Simulation summary

With DFT-PBEsol, we obtain for Sn₄S₇Se (R3m) a computed width of the largest electronic gap close to EF of 0.895 eV and a computed electronic gap between occupied and empty levels of 0.895 eV.